First-principles data

compound, space group, lab value, theory, heat of formation [eV/atom]
MnRhSb, P4/nmm, -, r²SCAN, -0.4
CsSc(SO4)2, P-3, CsSc(SO4)2 (phase not stated): formation enthalpy -2592 kJ/mol, r²SCAN, -2.2
Fe(OH)2F, "Cc, monoclinic", -, r²SCAN, -1.6
CsIn2NbSe6, P1, -, HSEsol, -0.8
FrTlI2Br2, "C2/c, monoclinic", -, r2SCAN+rVV10, -0.9
Ta3O7F, "Cmmm, orthorhombic", -, r²SCAN, -3.1
CsKTe, F-43m, -, r²SCAN, -1.2
KB3O5, "Pmc21, orthorhombic", "K2B6O10 (phase not stated): formation enthalpy -1107.4 kcal/mol (polycrystal, 298 K, solution calorimetry)", HSE, -2.4
SrAlSbTe4, "P21/m, monoclinic", -, r²SCAN, -0.8
CoFe2O4, P4122, CoFe2O4 (Fd-3m): formation enthalpy -1087.4 kJ/mol (298 K), r2SCAN+U, -1.6
Ti3Ta5V16, "P-43m, cubic", -, r²SCAN, 0.0
Cs2RhPdH6, "Fm-3m, cubic", -, r²SCAN, 0.0